Calculated properties

r2SCAN meta-GGA gives Sn2TaNbSe4 in P-6m2 a CIE L* of 69, a redness (a*) of 5, a CIE b* of 2 and a chroma (C*_ab) of 5.